Calculated properties

tetragonal potassium manganese nitride KMn2N2 (space group I4/mmm, No. 139) / r2SCAN / enthalpy of formation: -0.44 eV per atom
alpha-SrSiO3 (space group C2/c) / r2SCAN / density ρ: 3.65 g/cm3 / energy above the lowest-energy combination of other phases: -57 meV atom⁻¹ / cohesion energy: 6.27 eV per atom [experiment: density = 3.65 g/cm³ (monoclinic)]
Ca2Ir3O8 (space group R-3m) / r2SCAN / enthalpy of formation: -1.62 eV per atom
stannite-type Cu2ZnSiTe4 / HSE06 with spin-orbit coupling / computed band gap: 0.80 eV [experiment: band gap = 1.47 eV (tetragonal)]
monoclinic nickel aluminum tin oxide Ni7Al16SnO32 (space group Cm, No. 8) / r²SCAN+U / largest atom-resolved magnetic moment: 1.67 μ_B / magnetization: 0.04 T / ferromagnetic stabilization energy relative to the lowest competing magnetic order: -8 meV per magnetic atom
orthorhombic rubidium indium telluride RbInTe (space group Cmcm, No. 63) / r²SCAN+rVV10 / B0: 23 GPa
beta-HfMo2O8 (space group C2/c), (110) surface / r2SCAN / E_vac − E_VBM: 9.23 eV
tetragonal magnesium zirconium nitride MgZrN2 (space group I41/amd, No. 141) / HSE06 / computed minimum direct energy gap: 1.59 eV / computed SOC-corrected band gap: 1.57 eV
monoclinic scandium iridium oxide ScIr2O6 (space group P21/m, No. 11) / r2SCAN / enthalpy of formation: -1.62 eV per atom
tetragonal intermetallic TiWNi6 (space group P4/mmm, No. 123) / r2SCAN / enthalpy of formation: -0.12 eV per atom
tetragonal intermetallic FeCo4Ni4 (3 0 1) surface (space group I4/mmm, No. 139) / PET-MAD, on structures that it relaxed and DFT didn't (remark: on (301), with the saddle 0.34 eV below the gas) / dissociative adsorption barrier of gas-phase CO (MLIP, on MLIP-relaxed structures): 0.00 eV
orthorhombic lithium strontium antimonide LiSrSb (2 1 0) surface (space group Pnma, No. 62) / r2SCAN / E_vac − E_VBM: 4.00 eV